Simulation summary

Compound; Space group; Method; Formation enthalpy [eV/atom]
AlScO₃; R3c, #161; r²SCAN; -3.53